Calculated properties

formula & functional & result \\
\hline
the gas-phase protolysis PtCl2(CO)2 + (CH3)3CNH2 → Pt((CH3)3CNH)Cl(CO)2 + HCl & ωB97X-D3(BJ) & Pt-Cl distance (reacting bond in the first reactant) 2.28 Å; Pt-Cl Mayer bond order (reacting bond in the first reactant) 0.81; Hirshfeld charge on the Pt in the first reactant 0.33 e; H-N distance (reacting bond in the second reactant) 1.02 Å; H-N Mayer bond order (reacting bond in the second reactant) 0.99 \\
gas-phase conversion of Pt(CH$_{2}$CHCH$_{2}$)$_{2}$ to Pt(CH$_{2}$CHCH$_{2}$)Cl via protonolysis by HCl with release of CH$_{3}$CHCH$_{2}$ & ωB97X-D3(BJ) & Pt-Cl distance (new bond in the first product) 2.24 Å; Pt-Cl Mayer bond order (new bond in the first product) 0.94; Hirshfeld charge on the Pt in the first product 0.25 e; H-C distance (new bond in the second product) 1.10 Å; H-C Mayer bond order (new bond in the second product) 0.96 \\